DFT results

Compound & Space group & Theory & Result \\
\hline
rhombohedral NiCo2Y & #166 & DFT-r2SCAN & product of resistivity and electron mean free path along the least favourable axis 73.8 ×10⁻¹⁶ Ω m² \\
ScRhPtAu & Pmmm & DFT-r2SCAN & product of resistivity and electron mean free path along the least favourable axis 13.1 ×10⁻¹⁶ Ω m² \\
monoclinic Ag3Ni2La2 & #12 & DFT-r2SCAN & product of resistivity and electron mean free path along the least favourable axis 33.3 ×10⁻¹⁶ Ω m² \\
orthorhombic AlZr3Mg & #63 & DFT-r2SCAN & product of resistivity and electron mean free path along the least favourable axis 50.1 ×10⁻¹⁶ Ω m² \\
Mn2NbGa & P4/mmm & DFT-r2SCAN & product of resistivity and electron mean free path along the least favourable axis 14.4 ×10⁻¹⁶ Ω m²; spin polarization of the current 24 % \\
monoclinic TiZr3Mg & #12 & DFT-r2SCAN & product of resistivity and electron mean free path along the least favourable axis 37.2 ×10⁻¹⁶ Ω m² \\
tetragonal PdCoYSi2 & #119 & DFT-r2SCAN & product of resistivity and electron mean free path along the least favourable axis 23.6 ×10⁻¹⁶ Ω m² \\
monoclinic Cu2La5 & #15 & DFT-r2SCAN & product of resistivity and electron mean free path along the least favourable axis 31.2 ×10⁻¹⁶ Ω m² \\
LaPd4Al & Cmmm & DFT-r2SCAN & product of resistivity and electron mean free path along the least favourable axis 28.5 ×10⁻¹⁶ Ω m² \\
monoclinic Au5Ba8 & #12 & DFT-r2SCAN & product of resistivity and electron mean free path along the least favourable axis 37.4 ×10⁻¹⁶ Ω m² \\
tetragonal Pt2AsO6 & #136 & DFT-r2SCAN & product of resistivity and electron mean free path along the least favourable axis 92.9 ×10⁻¹⁶ Ω m² \\
trigonal Co3HfSc2 & #164 & DFT-r2SCAN & product of resistivity and electron mean free path along the least favourable axis 16.2 ×10⁻¹⁶ Ω m²; spin polarization of the current 57 % \\
monoclinic RhNi4Co3 & #12 & DFT-r2SCAN & product of resistivity and electron mean free path along the least favourable axis 12.4 ×10⁻¹⁶ Ω m²; spin polarization of the current 33 % \\
rhombohedral SnZn3La4 & #166 & DFT-r2SCAN & product of resistivity and electron mean free path along the least favourable axis 25.9 ×10⁻¹⁶ Ω m² \\
V3W2Mo & Cmmm & DFT-r2SCAN & product of resistivity and electron mean free path along the least favourable axis 7.97 ×10⁻¹⁶ Ω m² \\
orthorhombic AlBaGe3 & #42 & DFT-r2SCAN & product of resistivity and electron mean free path along the least favourable axis 102 ×10⁻¹⁶ Ω m² \\
tetragonal ZnPt3Ba2Si4 & #115 & DFT-r2SCAN & product of resistivity and electron mean free path along the least favourable axis 27.7 ×10⁻¹⁶ Ω m² \\
orthorhombic Pd3CaSi2 & #74 & DFT-r2SCAN & product of resistivity and electron mean free path along the least favourable axis 23.3 ×10⁻¹⁶ Ω m² \\
tetragonal CuYP2 & #129 & DFT-r2SCAN & product of resistivity and electron mean free path along the least favourable axis 293 ×10⁻¹⁶ Ω m² \\
tetragonal Ir5Nb4Ti & #123 & DFT-r2SCAN & product of resistivity and electron mean free path along the least favourable axis 11.2 ×10⁻¹⁶ Ω m² \\
orthorhombic Al2InLa8 & #71 & DFT-r2SCAN & product of resistivity and electron mean free path along the least favourable axis 26.0 ×10⁻¹⁶ Ω m² \\
monoclinic Hf4PS5 & #12 & DFT-r2SCAN & product of resistivity and electron mean free path along the least favourable axis 74.8 ×10⁻¹⁶ Ω m² \\
monoclinic AgK2GeBr6 & #14 & r2SCAN+rVV10 & product of resistivity and electron mean free path along the least favourable axis 69.8 ×10⁻¹⁶ Ω m² \\
tetragonal RuNiLaP2 & #119 & DFT-r2SCAN & product of resistivity and electron mean free path along the least favourable axis 20.1 ×10⁻¹⁶ Ω m²; spin polarization of the current -5 % \\